Formula & Symmetry & Case & Functional & Isotropic ¹⁴N hyperfine coupling a [MHz] & Axial ¹⁴N hyperfine coupling b (A∥ = a + 2b) [MHz] & Quadrupole coupling eQVzz/h of ¹⁴N [MHz] & Field-gradient asymmetry η & Net spin on the atom (in its Voronoi cell) [electrons] & Net s spin on the atom (in its PAW sphere) [electrons] \\
\hline
beta-silicon nitride & P6$_{3}$/m & $\mathrm{O_{i}}$-$\mathrm{O_{i}}$, charge -1, spin 1/2, about C1 symmetry, nucleus: N with 1 N at 1.36 Å and 2 Si at 1.71 to 2.14 Å, part of the defect and with the most spin & hybrid DFT (HSE06) & 43.8 & 38.4 & -4.64 & 0.40 & 0.684 & 0.024 \\